{"compound": "rhombohedral MgNiTi2O6", "space_group": "No. 146", "system": "-1% biaxial strain parallel to (0001)", "method": "rigid-ion Morse (force field)", "elastic strain energy [meV atom⁻¹]": 2.703, "mean in-plane stress σ_∥ (positive = tensile) [GPa]": -4.183}